Computed values

Compound	Symmetry	Functional	Interband ε2 (0.5 eV)	Interband ε2 (0.75 eV)	Interband ε2 (1 eV)	Interband ε2 (1.25 eV)	Interband ε2 (1.5 eV)	Interband ε2 (2 eV)
Ga3Pt4PdBa2	P-4m2	r²SCAN	57	57	33	23	16	15